According to HSE06, Pb15ZnTe16 (Im-3m) has an enthalpy of formation of -0.4 eV atom⁻¹.
At the r2SCAN+rVV10 level, monoclinic Zn2Eu2P3(111) surface (C2/m) shows a WF of 2.5 eV.
According to RPBE, the (211) surface of Fe3Co (P4/mmm) has a WF of 4.2 eV.
At the PBEsol level, rhombohedral Hf3YN4 (R-3m) shows a calculated energy band gap of 0.0 eV.
According to HSE06, monoclinic Rh3ScFe4Zn4O16 (C2/m) has a cell volume per atom of 11 Å3/atom.
At the r2SCAN+rVV10 level, triclinic Ga2Cs4Se5 (P-1) shows a shear modulus of 7 GPa and an E-modulus of 18 GPa.
At the r2SCAN level, triclinic V7NbSr32N32 (P1) shows a cell volume per atom of 19 Å3/atom.
At the r2SCAN level, cubic PtBiS (P2_13) shows a net magnetic moment μ of 0.0 Bohr magnetons per atom.
At the r2SCAN+rVV10 level, triclinic Sn16Cd15FeAs24P8 (P1) shows a net magnetic moment μ of 0.0 Bohr magnetons per atom.
At the GW (G0W0 from r2SCAN) level, monoclinic AcTlO3 (P2_1/m) shows a calculated energy band gap of 2.7 eV.
At the G0W0 from r2SCAN level, triclinic Sn2Si2O7 (P-1) shows a calculated G₀W₀ gap of 5.12 eV.
At the r2SCAN level, orthorhombic TaAl3LaSr3O12 (Amm2) shows a crystal density of 6.19 g cm⁻³, an energy relative to competing phases of 55 meV per atom, a cohesive energy (E_coh) of 6.38 eV atom⁻¹ and a density of states at the Fermi energy of 0.26 per eV per atom.
At the r2SCAN level, monoclinic Li2SiTe3(010) surface (Cc) shows an E_surf of 0.3 J/m².
At the r2SCAN level, orthorhombic Dy2SbSe(010) surface (Pmmn) shows an E_surf of 0.5 J/m².
In experiments on Ga2S3 (γ, F-43m), the static permittivity is 7.5 (298 K, infrared reflectivity). According to r2SCAN, monoclinic Ga2S3 has a static εr of 9.
At the r2SCAN+rVV10 level, tetragonal InMgCuTe3 (I-42d) shows a donor level depth EC − ED (hydrogenic model) of 14.2 meV, an effective donor Bohr radius aD of 47.3 angstrom and a static dielectric constant for point-charge screening of 10.7.
According to RPBE, cubic Rh2CuTe4 (Fd-3m) (remark: +1.76 eV on another face) has an adsorption energy of atomic oxygen at the GGA-RPBE level of 1.366 eV.
According to r2SCAN+D4, triclinic Lu2Te5O13(001) surface (P-1) has an E_surf of 0.3 J/m².
At the r2SCAN+rVV10 level, tetragonal Be3Ni4Ge(111) surface (P4/mmm) (non-spin-polarized) shows an E_surf of 2.3 J/m².
According to r2SCAN+U, monoclinic Fe2Ca3Si4O14 (P2_1/c) has a largest local moment of 3.87 μB, a μ0M of 0.00 T and a ferromagnetic stabilization energy relative to the lowest competing magnetic order of -6 meV per magnetic atom.
When MgO2 (Pa-3) is measured, the formation enthalpy is -148.9 kcal/mol (298 K). At the r2SCAN+rVV10 level, pyrite-type MgO2 shows an enthalpy of formation of -1.9 eV atom⁻¹.
At the r2SCAN+rVV10 level, monoclinic VTa2Se6 (C2/m) shows a cell volume per atom of 23 Å3/atom.
At the HSE06 level, Al2Si2O7 (C2/c) shows a calculated min. direct gap of 7.26 eV.
According to r2SCAN, tetragonal Cu2Hf(112) surface (I4/mmm) has a WF of 3.5 eV.